According to r²SCAN with HSE06 band edges, a native Nb interstitial in Mg3Nb2O8 in Cmce (in the growth that favours it most) has an E_form at the VBM (q = -3) of 21.03 eV.
At the DFT-r2SCAN level, Ba5B4O10F2 in C2/c (at 300 K) shows a frequency at which the normalised accumulated lattice thermal conductivity for 100 nm crystallites reaches 90% of 164 1/cm.
At the DFT-r2SCAN level, the 197Au Mössbauer effect in Ba8PtAu2Zn in P2/m shows a Mössbauer quadrupole splitting of gold of 0.25 mm/s, an Au-site Vzz of 2.28 ×10²¹ V/m² and a gold electric field gradient (EFG) asymmetry parameter of 0.57.
According to DFT-HSE06, K6Co3Cl14 in P1 has a calculated Eg of 1.29 eV.